Simulation summary

Compound & Space group & System & Theory & Remark & Result \\
\hline
1.5% biaxially compressed SiO$_2$/Si(001) & - & O atom (bonded to 2 Si at 1.62 Å with an angle of 158°; 5.6 Å into the amorphous SiO2 from the interface) in a stack & PBEsol ΔSCF on HSE06 geometries & atoms' shifts narrowly missed their lab check; one small model of the interface & O 1s core-level shift with respect to the mean binding energy in the a-SiO$_2$ interior 0.00 eV; initial-state contribution to the O 1s core-level shift relative to the mean line inside the amorphous SiO$_2$ 0.10 eV; ΔBE(O 1s) from final-state screening (vs. a-SiO$_2$ interior average) -0.10 eV \\
SiO$_2$(101) (α-cristobalite, single SiOH: 4.9 nm⁻²) & - & O atom (in C6H20HfN3O3Zr; bonded to H and Zr; accepting an H bond from O) of the adsorbed product of the step Zr-O-H* + Hf(NMe2)4 → Zr-O-Hf(NMe2)3* + HNMe2 (earlier: ZrCl4 binds at O-H and loses Cl as HCl, then H2O replaces the grafted group's Cl with OH, releasing HCl (three times)), at a coverage of 0.61/nm² & r²SCAN ΔSCF on r²SCAN+rVV10 geometries & not checked against measurements; the product may have lower forms & O 1s BE shift from O with 2 bonded H neighbors in H$_2$O vapor -2.10 eV; initial-state O 1s chemical shift referenced to O bonded to 2 H atoms in the free H$_2$O molecule 0.59 eV; final-state relaxation contribution to the O 1s chemical shift from oxygen bonded to 2 hydrogen atoms in the free H$_2$O molecule -2.69 eV \\
amorphous InGaZnO4 of low density (5.24 g/cm³) & - & O atom (of those within 4 Å) whose 1s level changes most at an O vacancy (charge +2) & r²SCAN ΔSCF & not checked against measurements; a learned potential made the glass; without the cell's charged background, about 0.2 eV higher per unit of positive charge; some sites aren't minima in HSE06; most sites include a lasting rearrangement of the glass & chemical shift of the O 1s binding energy with respect to its average in the defect-free film, averaged over the 3 O atoms bound to 2 In and 2 Zn 0.03 eV; O 1s core-level shift (CLS) averaged over the 5 sites with 1 In, 1 Ga and 1 Zn as bonded neighbours, referenced to the mean O binding energy in the defect-free film 0.62 eV \\
amorphous HfO2 between TiN(001) electrodes with 5.2 more O per nm² & - & O atom (bonded to 3 Hf at 1.99 to 2.15 Å; 4.1 Å into the amorphous HfO2 from the electrode's outer plane) in a stack & LAK ΔSCF on r²SCAN geometries & atoms' shifts narrowly missed their lab check; one small model of the interface; the stack has a lower, rebuilt form; the shift's zero is unsure by a few tenths of an eV & oxygen 1s binding energy minus its average over the amorphous HfO$_2$ region 3 to 5.5 Å away from the metal -0.43 eV \\
SiO2 on Si3N4 & - & O atom (bonded to 2 Si at 1.62 Å with an angle of 124°; 5.5 Å into the amorphous SiO2 from the interface) in a stack & PBEsol ΔSCF on HSE06 geometries & atoms' shifts narrowly missed their lab check; one small model of the interface & O 1s core-level shift with respect to the mean binding energy in the a-SiO$_2$ interior 0.04 eV; initial-state contribution to the O 1s core-level shift relative to the mean line inside the amorphous SiO$_2$ 0.01 eV; ΔBE(O 1s) from final-state screening (vs. a-SiO$_2$ interior average) 0.03 eV \\
amorphous In-Ga-O with In:Ga = 2:1 & - & O atom (neighbours In at 2.06 Å (which has 4 O), In at 2.06 Å (4 O), In at 2.39 Å (6 O); 3.32 Å from the defect) at interstitial H (charge -1; as H on metal; nearest metals Ga at 1.8 Å, In at 1.8 Å, In at 2.9 Å, Ga at 3.0 Å and Ga at 3.3 Å) & LAK ΔSCF on r²SCAN geometries & not checked against measurements; a learned potential made the glass; usually not the lowest form at this charge; without the cell's charged background, about 0.2 eV higher per unit of positive charge & O 1s core-level binding energy shift relative to the O average in the defect-free film -0.51 eV \\
amorphous InGaZnO_x (In/Ga/Zn molar ratio 1/4/1) & - & O atom (of a hydroxyl; neighbours Ga at 1.90 Å (which has 5 O), Ga at 2.00 Å (6 O); H at 0.963 Å; 0.96 Å from the defect) at interstitial H (charge -1; as a hydroxyl; nearest metals Ga at 2.4 Å, Ga at 2.4 Å, Ga at 2.5 Å, In at 2.7 Å and In at 2.9 Å) & HSE06 ΔSCF on r²SCAN geometries & a learned potential made the glass; metals trap two of the electrons, and in HSE06 such forms are almost never as stable as charge +1; includes a lasting rearrangement of the glass; without the cell's charged background, about 0.2 eV higher per unit of positive charge & O 1s core-level binding energy shift relative to the O average in the defect-free film 1.11 eV \\
ZrO$_2$($\bar{1}$11) (monoclinic, hydroxylated, bridging OH at 4.5 nm⁻²) & - & O atom (bonded to Ru, and to Zr of the surface; one of 2 alike) of intact adsorbed RuO4, at a coverage of 0.75/nm² & HSE06 ΔSCF on r²SCAN+rVV10 geometries & not checked against measurements; a bond of the surface opens; less sure, as electrons probably drifted into a level that the hole pulls down & O 1s BE shift (reference: O attached to Ru in RuO$_4$ vapor) -3.94 eV \\
monoclinic HfO2(010) between W(110) electrodes with 5.6 more O per nm² & - & O atom (bonded to 3 Hf at 2.04 to 2.12 Å; 2.8 Å from the defect's centre; 4.5 Å into the monoclinic HfO2(010) from the electrode's outer plane) at Cl on O's site (2.1 Å into the monoclinic HfO2(010) from the electrode's outer plane) in a stack & LAK ΔSCF on r²SCAN geometries & atoms' shifts narrowly missed their lab check; one small model of the interface; includes a wider rearrangement of the stack; atoms move off their sites; the shift's zero is unsure by a few tenths of an eV & O 1s core-level shift relative to the mean binding energy 3 to 5.5 Å from the metal in defect-free monoclinic HfO$_2$(010) -0.07 eV \\
amorphous In-Ga-Zn oxide (In:Ga:Zn = 5:1:3) & - & O atom (of a hydroxyl; neighbours In at 2.18 Å (which has 6 O), In at 2.19 Å (6 O), In at 2.27 Å (5 O); H at 0.984 Å; 0.98 Å from the defect) at interstitial H (charge +1; as a hydroxyl; nearest metals In at 2.3 Å, In at 2.5 Å, In at 2.6 Å, Ga at 2.6 Å and In at 3.2 Å) & r²SCAN ΔSCF & a learned potential made the glass; without the cell's charged background, about 0.2 eV higher per unit of positive charge & O 1s core-level binding energy shift relative to the O average in the defect-free film 2.03 eV \\
amorphous InGaZnO_x (In/Ga/Zn molar ratio 1/1/4) & - & O atom (of a hydroxyl; neighbours Zn at 1.98 Å (which has 4 O), In at 2.06 Å (5 O); H at 0.985 Å; 0.99 Å from the defect) at interstitial H (charge +1; as a hydroxyl; nearest metals Zn at 2.3 Å, Ga at 2.5 Å, Zn at 2.5 Å, In at 2.6 Å and Zn at 2.9 Å) & HSE06 ΔSCF on r²SCAN geometries & a learned potential made the glass; includes a lasting rearrangement of the glass; without the cell's charged background, about 0.2 eV higher per unit of positive charge & O 1s core-level binding energy shift relative to the O average in the defect-free film 1.05 eV \\
hydroxylated monoclinic HfO2(-111), with 2.3 terminal OH and 2.3 bridging OH per nm² & - & O atom (in C6H18HfN3O3; bonded to 2 O) of the adsorbed product of the step O-Hf(NMe2)3* + O3 → O-Hf(NMe2)2(NMeCH2-OOOH)* (earlier: Hf(NMe2)4 binds at O-H and loses NMe2 as HNMe2), coverage 0.76 per nm² & PBEsol ΔSCF on r²SCAN+rVV10 geometries & not checked against measurements; the product may have lower forms; less sure, as electrons probably drifted into a level that the hole pulls down & core-level O 1s binding-energy shift (relative to O bonded to 2 O in gaseous O3) -7.91 eV \\
sapphire (Al$_2$O$_3$) & - & Se$_{\mathrm{O}}$, charge 0, atom: O with 4 Al at 1.82 to 2.13 Å, 2.7 Å from the defect & HSE06 ΔSCF on r²SCAN geometries & such values missed their lab check & O 1s core-level binding energy shift from the defect-free crystal -0.45 eV \\
β-Ga$_2$O$_3$ & C2/m, monoclinic & nearest-neighbor N$_{\mathrm{O}}$–Ga$_{\mathrm{i}}$ pair, charge 0, on the O site with 3 Ga at 1.84 to 1.94 Å, atom: O with 3 Ga at 1.81 to 1.88 Å, 1.9 Å from the defect & PBEsol ΔSCF on r²SCAN geometries & such values missed their lab check & O 1s core-level shift relative to the same site in the perfect crystal -0.46 eV; ΔE$_B$(O 1s) relative to the perfect-crystal O site average -0.35 eV \\
bixbyite In$_2$O$_3$ & - & Y$_{\mathrm{In}}$, charge 0, on the In site with 6 O at 2.13 to 2.23 Å, atom: O with 3 In at 2.16 to 2.24 Å and 1 Y at 2.20 Å, 2.2 Å from the defect & PBEsol ΔSCF on r²SCAN geometries & such values missed their lab check & O 1s core-level binding energy shift from the defect-free crystal -0.09 eV \\
wurtzite ZnO & - & Ti$_{\mathrm{Zn}}$, charge +2, atom: O with 1 Ti at 1.84 Å and 3 Zn at 2.10 Å, 1.8 Å from the defect & PBEsol ΔSCF on r²SCAN geometries & such values missed their lab check & O 1s core-level binding energy shift from the defect-free crystal 1.48 eV \\